{"formula": "a-ZrSiO4", "case": "one H2O molecule, at one cell's bottleneck, in a ring of 2 Zr, 4 Si and 6 O atoms, centred 2.05 Å from the nearest atom of the undisturbed glass, closest contact H to O 1.90 Å, at the transition state", "xc": "r²SCAN+rVV10", "remark": "a learned potential made the glass; bonds of the glass change; for the intact gas, which may also react with the glass; one of the path's saddles is unconfirmed, so the barrier may be too low; a lower path may be missing", "7th largest harmonic wavenumber of the guest species with the host immobilized [cm⁻¹]": 380, "8th largest harmonic wavenumber of the guest species with the host immobilized [cm⁻¹]": 270}
{"formula": "hydroxylated α-cristobalite SiO2(101) (single silanols, 4.9 OH/nm²)", "case": "reaction O-SiI3* + NH3 → O-SiI2(NH2)* + HI (co-reactant's ligand exchange; following O-H* + SiI4 → O-SiI3* + HI; the grafted Si is bonded to one O of the surface), lateral cell size 1.63 nm²", "xc": "HSE06-D3(BJ)//r²SCAN+rVV10 with a CCSD(T) cluster correction", "remark": "r2SCAN+rVV10 missed its lab check on barriers", "E(TS) − E(adsorbed reactants) [eV]": 0.61, "ΔE‡ relative to separated reactants [eV]": -0.04, "Ea,rev from an intermediate [eV]": 0.61, "overall Ea (max. rise from any state to a later state, incl. desorption) [eV]": 0.61}
{"formula": "gas-phase dissociative ionization e⁻ + Mg(OH)(Me-amd) → Mg(Me-amd)⁺ + OH + 2 e⁻", "case": "Me-amd: N,N'-dimethylacetamidinato", "xc": "ωB97M-V//ωB97X-D3(BJ)", "remark": "not checked against measurements", "minimum energy thermochemically required for the reaction at 0 K [eV]": 10.64}
{"formula": "TiAlN2", "sg": "I4_1/amd", "case": "vacancy-mediated rhodium diffusion, ordered compound, not a random alloy, X_N–V_N pair (X = migrating atom)", "xc": "optB86b-vdW on r²SCAN geometries", "remark": "the same calculation in r2SCAN missed its lab check; diffusion in real samples may be far faster", "Q with thermal equilibrium vacancies (relative to N2) [eV]": 6.59}
{"formula": "clean m-HfO2(001)", "case": "C atom (in C5HF6O2; bonded to 3 F and C; C-F 1.34 to 1.35 Å, C-C 1.51 Å) of reacted hexafluoroacetylacetone (enol) (split into C5HF6O2 (on Hf and O) and H (on O)), surface coverage 0.95 nm⁻²", "xc": "r²SCAN ΔSCF on r²SCAN+rVV10 geometries", "remark": "not checked against measurements; the surface is metastable, as it has a lower form; other products may be lower", "C 1s CLS (reference: C in gas-phase Hhfac, bonded to 3 F and C, heavy-neighbour distances 1.34, 1.34, 1.34, 1.52 Å) [eV]": -2.10, "initial-state part of the C 1s shift (relative to C bonded to 3 F and C in gaseous Hhfac, 1.34, 1.34, 1.34 and 1.52 Å from its heavy neighbours) [eV]": -1.09, "final-state (screening) part of the C 1s shift (relative to C bonded to 3 F and C in gaseous Hhfac, 1.34, 1.34, 1.34 and 1.52 Å from its heavy neighbours) [eV]": -1.01}
{"formula": "hydrogen interstitial defect in a-In-Ga-O, In/Ga = 1/1", "case": "180-atom cell, configuration 2", "xc": "HISS + transition-state theory with r²SCAN prefactors", "remark": "a learned potential made the glass; the activation energy is too high, to judge by measurements", "Arrhenius pre-exponential of the diffusivity as log10(D0 in cm²/s), q = +1, T = 100–400 °C": -1.0}
{"formula": "a-In–Ga–Zn–O with cation ratio In:Ga:Zn = 1:3:6", "case": "Zn atom (with a share of the trapped electrons; neighbours O at 1.95, 1.98 and 2.13 Å; nearest metal Zn at 2.42 Å; 4.72 Å from the defect) at interstitial H (charge -1; as a hydroxyl; nearest metals Zn at 2.6 Å, Zn at 2.7 Å, Zn at 2.9 Å, Ga at 3.0 Å and In at 3.2 Å)", "xc": "LAK ΔSCF on r²SCAN geometries", "remark": "not checked against measurements; a learned potential made the glass; it may ionize in a larger cell; metals trap two of the electrons, and in HSE06 such forms are almost never as stable as charge +1; without the cell's charged background, about 0.2 eV higher per unit of positive charge", "EB(Zn 2p) − ⟨EB(Zn 2p, defect-free film)⟩ [eV]": -0.63}
{"formula": "a regular Si-Si bond near the interface of SiO2 on Si(001) (model 2)", "case": "1.9 Å into the Si from interface 1, total charge 0, reaction: Si-Si + HF → Si-F + H-Si", "xc": "r²SCAN+rVV10", "remark": "one path at one site in one model; an end point may not be fully relaxed; the reactants have a lower arrangement; not checked against measurements", "forward reaction barrier [eV]": 1.52, "reaction energy, ΔE [eV]": -0.83}